First-principles data

crystal & space group & functional & formation energy [eV atom⁻¹] \\
\hline
NbVIr2 & P4/mmm & SCAN & -0.68 \\